When a sheet of BiSeBr [P3m1] (4 layers) is calculated with PET-MAD-S 1.6+D3(BJ) (machine-learned potential), the cleavage energy is 0.3 J/m². We ran r2SCAN meta-GGA on Cd2HfTiO6 [R3] and found that its electron band mass is 0.97 m₀. When a neutral Na vacancy (site 2 of 3) in Na5PuO6 [C2/m] (36-atom cell) is calculated with GGA-PBEsol, the mean radial shift ⟨Δr⟩ of the defect's first neighbours (negative if inward) is 0.078 Å and the maximum change in position of a host atom is 0.265 Å. When intermetallic Hf5ZrCu10 [I4mm, no. 107] is calculated with SOGGA (remark: doubtful: it includes the strain energy of another functional's geometry), the E_form is -0.1 eV atom⁻¹. We ran GGA-PBEsol on Lu substituting for Mn in Heusler Co2MnGa [Fm-3m] (1 in 8) and found that its electronic DOS in a window of about ±0.4 eV centered on the Fermi energy is 0.690 states/eV per atom, its spin polarization near EF is 56.30 %, its total spin moment ms of the cell is 28.52 Bohr magnetons and its maximum site-projected spin moment is 2.694 Bohr magnetons. We ran HSE06 hybrid DFT on a manganese substitutional on germanium in kesterite ZnCu2GeTe4 (1 out of 4) (remark: doubtful: the moment doesn't fit the electron count, so bands are partly filled on this k-mesh) and found that its calculated max. energy gap near EF is 0.303 eV, its calculated HOMO-LUMO energy gap ΔEHL is 0.000 eV, its total spin moment ms of the cell is 3.75 Bohr magnetons and its maximum site-projected spin moment is 4.496 Bohr magnetons. We ran HSE06 hybrid DFT on ilmenite-type SnCaO3 (11-20) (film thickness 5.5 Å) and found that its EA is 3.1 eV. When a neutral phosphorus-site vacancy (site 2 of 2) in ZrP (zirconium phosphide) [R3m, no. 160] (28-site supercell, μ_P at the P-rich limit) is calculated with r2SCAN meta-GGA, the E_form is 3.9 eV. We ran r2SCAN meta-GGA on the (010) surface of CsMgTlTe2 [C2/m] (9.4 Å film) (remark: doubtful: it includes the strain energy of another functional's geometry) and found that its surface energy per unit area is 0.3 J/m². We ran GGA-PBEsol on intermetallic CoNiAl6 (11-20) [R3m, no. 160] (film thickness 4.1 Å) and found that its calculated electronic band gap is 0.0 eV. When a (110)-oriented surface of Cd2SnO4 (cadmium tin oxide) [C2/m, no. 12] (film thickness 12.5 Å) is calculated with HISS+SOC, the calculated direct gap Eg,dir is 3.122 eV. We ran HISS on the (010) surface of NiSn2 [Pnma] (8.0 Å film) (remark: doubtful: it includes the strain energy of another functional's geometry) and found that its surface energy per unit area is 0.9 J/m². We ran GGA-PBEsol on a neutral gold-site vacancy (10-fold site) in MgAu5As (magnesium gold arsenide) [P4/mmm, no. 123] (28-atom host supercell, chemical potentials taken from the elemental phases) and found that its E_form is 0.5 eV. When AlAuClBr3 [P1, no. 1] is calculated with DFT-LDA, the calculated direct gap Eg,dir is 3.104 eV. When neutral hydrogen in an interstitial position in GeSi5 [C222, no. 21] (48-site supercell, μ_Si at the Si-rich limit) is calculated with r2SCAN meta-GGA, the E_form is 1.7 eV. We ran DFT-LDA on intermetallic NiAu2Zn3 (101) [P4/mmm, no. 123] (film thickness 8.6 Å) and found that its electronic DOS in a window of about ±0.2 eV centered on the Fermi energy is 0.323 states/eV per atom.